DFT results

At the DFT-PBEsol level, Sc5GaN6 (C2/m) (+3% equibiaxial strain in (001)) (remark: doubtful: the gap is so narrow that the bands may be inverted) shows an electron effective mass of 0.29 m_0. At the r2SCAN+D3(BJ) level, Ag6AsPS6 (R3) (at 1.5 GPa) shows an electron effective mass of 0.49 m_0. According to DFT (LDA), ZrTiC2 (P-3m1) has a N(E) within ~0.4 eV of E_F of 0.172 states/eV per atom. At the rVV10 level, CCl2F3I (Cmce) (+2.4% uniaxial strain along [001]) (remark: doubtful) shows an electron effective mass of 3.00 m_0. At the DFT-r2SCAN level, SrLaGa8 (C2/m) (+0.5% equibiaxial strain in (001)) shows a lattice parameter along the a axis of 11.34 Å, a b-axis length of 4.487 Å, a unit-cell edge length c of 8.890 Å, a volumetric mass density of 6.270 g/cm³, a mean nearest-neighbour distance of 2.715 Å and a shortest Ga nearest-neighbour distance of 2.498 Å. At the r2SCAN+D4 level, C7H8S (P2_1) (+1.2% equibiaxial strain in (010)) shows an electron effective mass of 1.41 m_0. At the r2SCAN+D3(BJ) level, C2I4O2Pt2 (C2/c) (at p = 1 GPa) shows an atomic volume of 26.5 Å³ per atom. According to WC, InB6As7 (R3) has an atomic volume of 15.2 Å³ per atom. According to DFT-r2SCAN, CrAu3 (Pm-3m) (120-degree spiral spin configuration) has a magnetic moment per atom of 0.00 μB per atom. At the DFT-HSE06 level, Ca3STe2 (P-3m1) shows an incompressibility of 45 GPa. At the BLYP level, Mg2HfZrRh2Ga2 (P-4m2) shows a N(E) within ~0.2 eV of E_F of 0.573 states/eV per atom. At the HSEsol level, In2O3 (Cmc2_1) (-1.5% equibiaxial strain in (001)) (remark: doubtful) shows a hole effective mass (harmonic mean over directions) of 2.505 m_0.